With r2SCAN, we obtain for a (10-10)-oriented Sc3NiAu2 surface (P-3m1, no. 164) (film thickness 4.0 Å) a DOS near E_F (about ±0.2 eV) of 0.902 states/eV per atom.
With vdW-DF3-opt2, we obtain for Sc4GaC2Sb (P-6m2, no. 187) a DOS near E_F (about ±0.2 eV) of 0.352 states/eV per atom.
Calculations on a (11-20)-oriented CoCu6Al surface (R-3m, no. 166) (film thickness 4.0 Å) with HSE06 yield a DOS near E_F (about ±0.2 eV) of 0.300 states/eV per atom, a spin polarization ratio near the Fermi energy of -9.63 % and a maximum local spin moment of 1.934 μ_B.
With r2SCAN, we obtain for a (010)-oriented La2AgSi surface (P2_1/m, no. 11) (film thickness 4.4 Å) a DOS near E_F (about ±0.2 eV) of 0.630 states/eV per atom.
Calculations on a (010)-oriented PtAu4Ag surface (Cmc2_1, no. 36) (film thickness 22.1 Å) with HSE06 yield a DOS near E_F (about ±0.2 eV) of 0.283 states/eV per atom.
With r2SCAN, we obtain for a (100)-oriented film of RuRh4Pt4 (film thickness ~8 Å, plane indexed on the ordered lattice) a DOS near E_F (about ±0.2 eV) of 1.406 states/eV per atom.
With r²SCAN+SOC, we obtain for a (101)-oriented ordered Hf2.5Ti0.5Rh2 surface (P4/mmm, no. 123) (film thickness 9.6 Å) a DOS near E_F (about ±0.2 eV) of 0.875 states/eV per atom.
With PBEsol, we obtain for Fe3Ni (Immm, no. 71) (remark: doubtful) a DOS near E_F (about ±0.2 eV) of 0.987 states/eV per atom.
With r²SCAN+rVV10, we obtain for the (100) surface of Ni4Cu3Zn (I4/mmm) (5.9 Å film) (remark: doubtful) a DOS near E_F (about ±0.2 eV) of 1.387 states/eV per atom.
Calculations on a (110)-oriented inverse Heusler Mn2CoGa surface (film thickness 8.0 Å) with HISS yield a DOS near E_F (about ±0.2 eV) of 0.172 states/eV per atom, a spin polarization ratio near the Fermi energy of 21.41 % and a maximum local spin moment of 4.096 μ_B.
With r²SCAN+D3(BJ), we obtain for InAlNSb (P3m1, no. 156) a DOS near E_F (about ±0.2 eV) of 0.190 states/eV per atom.
Calculations on MoPt5Cu4 (P4/mmm, no. 123) with PBEsol yield a DOS near E_F (about ±0.2 eV) of 0.781 states/eV per atom, a polycrystalline shear modulus in the Voigt-Reuss-Hill approximation of 91.15 GPa, a polycrystalline Young's modulus (Hill) of 242.3 GPa, an elastic stiffness coefficient c11 of 392.3 GPa, an elastic stiffness coefficient c12 of 141.0 GPa and an elastic stiffness coefficient c13 of 199.9 GPa.
With HSE06, we obtain for a (10-10)-oriented Sc2Ni3Zn surface (P6_3/mmc, no. 194) (film thickness 8.6 Å) a DOS near E_F (about ±0.2 eV) of 0.574 states/eV per atom.
Calculations on a (10-10)-oriented TaNiSi surface (P-62m, no. 189) (film thickness 5.3 Å) with r2SCAN yield a DOS near E_F (about ±0.2 eV) of 0.917 states/eV per atom.
Calculations on a (100)-oriented Au4In surface (I4/m, no. 87) (film thickness 6.6 Å) with r2SCAN (remark: doubtful) yield a DOS near E_F (about ±0.2 eV) of 0.230 states/eV per atom.
Calculations on a (101) film of Ti3MoCo2 (about 9 Å thick ({310} on the underlying cubic axes), with Rh for the outermost Co) with HSE06 yield a DOS near E_F (about ±0.2 eV) of 0.448 states/eV per atom, a spin polarization ratio near the Fermi energy of 44.71 % and a maximum local spin moment of 1.675 μ_B.